Mg2SnSiN4 (C2), Al substituting for Si, 1 in 4; DFT (PBEsol); lattice constant a: 10.11 Å; lattice constant b: 4.717 Å; lattice constant c: 9.379 Å; mean distance from the doped site to its 4 nearest neighbours: 1.889 Å; change in volume per atom: 1.371 %
WC-type vanadium mononitride; DFT (PBE); lattice constant a: 2.742 Å; lattice constant c: 2.648 Å; density: 6.254 g/cm³; mean distance to the nearest neighbour: 2.064 Å; shortest distance between two atoms: 2.064 Å; vs measured: VN (rock-salt (B1), Fm-3m): density = 6.13 g/cm³ (theoretical density from lattice constant)
intermetallic CoNi<sub>3</sub>Al<sub>4</sub> (P4/mmm), manganese-for-cobalt substitution (Mn<sub>Co</sub>), 1/4 substitution; DFT (PBEsol); lattice constant a: 2.847 Å; lattice constant c: 11.51 Å; mean distance from the doped site to its 8 nearest neighbours: 2.445 Å; change in volume per atom: 0.390 %
In<sub>3</sub>P<sub>2</sub>Sb (C222); r2SCAN meta-GGA; lattice constant a: 6.121 Å; lattice constant b: 18.33 Å; lattice constant c: 6.128 Å